1. MgSO$_4$·H$_2$O (space group No. 15), O interstitial (O$_{\mathrm{i}}$): r2SCAN with HSE06 band edges transition level above valence band (-1/-2) 4.33 eV, transition level below conduction band (-1/-2) 3.35 eV
2. Ca5 Ga6 O14 (space group No. 36), vacancy on the O sublattice (VO), 8b (0.16, 0.15, 0.91): HSE (remark: further charges may be stable) transition level above valence band (+2/0) 2.83 eV, transition level below conduction band (+2/0) 2.07 eV
3. Ge2 N6 Sr5 (space group No. 15), N interstitial (N$_{\mathrm{i}}$): HSE (remark: further charges may be stable) transition level above valence band (+3/+2) 0.20 eV, transition level below conduction band (+3/+2) 2.31 eV, transition level above valence band (+2/+1) 0.64 eV, transition level below conduction band (+2/+1) 1.87 eV, transition level above valence band (+1/0) 1.17 eV, transition level below conduction band (+1/0) 1.34 eV
4. perovskite CaZrS$_3$ (space group No. 62), Cl incorporated on the S sublattice (ClS), multiplicity 4, Wyckoff letter c, fractional position 0.46, 0.25, 0.63: HSE transition level above valence band (+1/0) 2.03 eV, transition level below conduction band (+1/0) 0.00 eV
5. o-HfO$_2$ (space group No. 29), Ti incorporated on the Hf sublattice (TiHf): PBE0 (remark: the host may rearrange around Ti_Hf(+2)) transition level above valence band (+2/+1) 0.81 eV
6. rhombohedral GeSb$_2$Te$_4$, vacancy on the Te sublattice (VTe), multiplicity 6, Wyckoff letter c, fractional position 0, 0, 0.13: r2SCAN+rVV10 with HSE06 band edges (remark: further charges may be stable) transition level above valence band (+2/0) 0.09 eV, transition level below conduction band (+2/0) 0.43 eV
7. Ga1 In1 O4 Zn1 (space group No. 10), N–N defect pair (NO–NO), compositionally ordered alloy: PBE0 (remark: N_O–N_O(+3) may not be converged) transition level above valence band (+3/+2) 2.25 eV
8. matlockite-type SrClF, Sr interstitial (Sr$_{\mathrm{i}}$): HSE (remark: further charges may be stable) transition level above valence band (+2/+1) 5.85 eV, transition level below conduction band (+2/+1) 1.52 eV, transition level above valence band (+1/0) 6.68 eV, transition level below conduction band (+1/0) 0.69 eV